| Compound | Symmetry | Case | Theory | Net magnetic moment [μB per atom] |
|---|---|---|---|---|
| tetragonal RuCo4Ga3 | P4/mmm | - | r2SCAN meta-GGA | 0.44 |
| MoFePtNi | - | (100)-cut slab, ca. 7 Å thick, outermost iron exchanged for ruthenium | GGA-PBEsol | 0.24 |
| rhombohedral Sc3MnN | R-3c | - | GGA-PBEsol | 0.56 |
| monoclinic Fe2Co2Al7 | C2/m | (100) surface, 8.9 Å thin film | HSE06 hybrid DFT | 0.64 |
| Co7Pt3 | C2/m | (100) surface, 12.8 Å film | r2SCAN meta-GGA | 1.51 |
| cubic CrAl12 | Im-3 | (001) surface, 7.5 Å thin film | r2SCAN meta-GGA | 0.15 |
| orthorhombic BaSr2RhO5 | Immm | (100) surface, 7.6 Å thin film | HSEsol | 0.11 |
| hexagonal Co3Ni | P6_3/mmc | - | GGA-PBEsol | 1.37 |